Computed values

the transition state of the gas-phase protolysis TaBr3I2 + HI → TaBr2I3 + HBr, singlet path by ωB97X-D3(BJ) => d(Ta–Br) of the breaking bond 2.70 Å, breaking-bond Ta-Br MBO 0.65, d(H–I) of the breaking bond 1.84 Å, breaking-bond H-I MBO 0.51, Ta···I separation in the nascent bond 2.90 Å, Mayer bond order between the bond-forming Ta and I atoms 0.67